First-principles data

Crystal  System  Theory  Remark  Result
Si4O5N2 on (001) silicon  Si dangling bond (backed by three Si, a model of the Pb1 centre) with added CH3 near the interface, 1.1 Å deep in Si, measured from interface 2  HISS  one site in one model; the site was built around H, so may be tight; a lower structure may be missing; its depth differs with its charge; not checked against measurements  binding energy (positive if bound) relative to a free CH3 radical, charge 0 before and after 1.70 eV; E_b (positive = bound) vs. free CH3 radical, E_F = E_VBM of Si 1.48 eV; binding energy (positive if bound) relative to a free CH3 radical, Fermi level at mid-gap of Si 1.70 eV; binding energy (positive if bound) relative to a free CH3 radical, Fermi level at the CBM of Si 1.70 eV
N3≡Ga• + CH3 near the polar-face Si3N4/GaN interface  0.6 Å from the Si3N4/Ga-face GaN(0001) interface (interface 1), on the GaN side  HSE06 hybrid DFT  one site in one model; the defect moves or rebonds away from this site; the site was built around H, so may be tight; a lower structure may be missing; its depth differs with its charge; not checked against measurements  E_b (positive = bound) vs. free CH3 radical, E_F = E_CBM of GaN 0.52 eV